SnS2, 2D sheet, 2L, θ = 180°, S atop S
functional: HSEsol
calculated min. direct gap: 2.492 eV

InS, 2D sheet, bilayer, parallel stacking, S over S
functional: HSE06@PBE
calculated min. direct gap: 2.379 eV

GaSe, sheet, two layers, parallel, Se over Se
functional: HSE06
calculated min. direct gap: 2.715 eV

BiSbSe2Te, 2D sheet, 2L, θ = 180°, Se atop Se
functional: LDA
calculated min. direct gap: 0.858 eV

MoTe2, 2D sheet
functional: HSE06@PBE
calculated min. direct gap: 1.514 eV